{"formula": "rhombohedral barium bismuth oxide", "case": "Na atom occupying a Bi lattice site (site 2 of 2), 1 in 8", "xc": "r2SCAN meta-GGA", "substitution energy E_sub [eV]": -0.14}
{"formula": "Cr3Si-type AlMo3", "case": "Ru atom occupying a Mo lattice site, 1 in 24", "xc": "HSE06 hybrid DFT", "substitution energy E_sub [eV]": 0.03}
{"formula": "intermetallic Ca3Cu2", "sg": "P4/mbm, tetragonal", "case": "Y atom occupying a Ca lattice site (6-fold site), 1 in 18", "xc": "r2SCAN+SOC", "remark": "doubtful: it includes the strain energy of another functional's geometry", "substitution energy E_sub [eV]": -0.15}
{"formula": "intermetallic Ti2Pt3Zn2", "sg": "R-3m, rhombohedral", "case": "Al atom occupying a Zn lattice site, 1 in 8", "xc": "mBEEF", "remark": "doubtful: it includes the strain energy of another functional's geometry", "substitution energy E_sub [eV]": -0.67}
{"formula": "In4SSe3", "sg": "P63mc, hexagonal", "case": "Cl atom occupying a S lattice site, 1 in 6", "xc": "MS0", "remark": "doubtful: it includes the strain energy of another functional's geometry", "substitution energy E_sub [eV]": 0.94}
{"formula": "AlB2-type yttrium diboride", "case": "vanadium atom occupying an Y lattice site, 1 in 8", "xc": "GGA-PBEsol", "substitution energy E_sub [eV]": 0.43}
{"formula": "Ba2GeSe4", "sg": "P21/m, monoclinic", "case": "S atom occupying a Se lattice site (site 2 of 3), 1 in 16", "xc": "optB88-vdW", "remark": "doubtful: it includes the strain energy of another functional's geometry", "substitution energy E_sub [eV]": -0.32}
{"formula": "Ba3NbFe2O9", "sg": "P-3m1", "case": "Mn substituting for Fe, 1 in 4", "xc": "GGA-PBEsol", "substitution energy E_sub [eV]": -1.46}